Computed values

stishovite (silicon(IV) oxide) was studied in r2SCAN (remark: doubtful: it includes the strain energy of another functional's geometry), where its total-energy difference E − E_Cc equals 131.1 meV/atom.